Computed values

1. Ti$_2$PbBaO$_6$ (I4mm): LAK (remark: doubtful: it includes the strain energy of another functional's geometry) energy of mixing ΔE$_{mix}$ (reference states: PbTiO$_3$ and BaTiO$_3$, both in space group P4mm) 6.113 meV per atom